First-principles data

Formula & Symmetry & Method & Result \\
\hline
ScTaAl & P4/nmm & r2SCAN & width of hyperbolic range 0.00 eV; mean interband ε2 from 800 to 2500 nm 35 \\
MoPt6Ga & P4/mmm & r2SCAN & magnetisation 0.11 T; spin polarisation at Fermi level 44 % \\
BaPt$_{3}$GeP & Cmcm & r2SCAN & reflectance (450 nm) 47 %; reflectance (550 nm) 44 %; reflectance (633 nm) 48 %; reflectance (650 nm) 48 % \\
Ti$_{6}$Pd$_{5}$Pt & Cmmm & r2SCAN & mean Bader basin volume (Ti) 10.6 Å³; mean Bader basin volume (Pd) 19.8 Å³; mean Bader basin volume (Pt) 22.5 Å³ \\
CdGa$_{4}$As$_{4}$S & R3m & GW (G0W0 from r2SCAN) & calculated least direct gap 1.33 eV; quasiparticle weight at valence top 0.77; quasiparticle weight at conduction bottom 0.78; calculated band gap with spin-orbit coupling 1.22 eV; calculated least direct gap with spin-orbit coupling 1.22 eV \\
Na6WN4 & P63mc & r2SCAN & calculated least direct gap with spin-orbit coupling 2.11 eV \\
Na$_{2}$LiAs$_{2}$ & C2/m & r2SCAN & absorption of a small sphere in water (400 to 700 nm) 8.7 μm²/μm³; absorption of a small sphere in water (700 to 1350 nm) 18 μm²/μm³ \\
Zr$_{2}$IrPt$_{5}$ & Pbam & r2SCAN & electrons per atom (filled shells, Zr 4d) 2.9; band centre from the Fermi level (filled shells, Zr 4d) -3.78 eV; electrons per atom (filled shells, Ir 5d) 8.0; band centre from the Fermi level (filled shells, Ir 5d) -2.94 eV; electrons per atom (filled shells, Pt 5d) 8.9; band centre from the Fermi level (filled shells, Pt 5d) -3.77 eV \\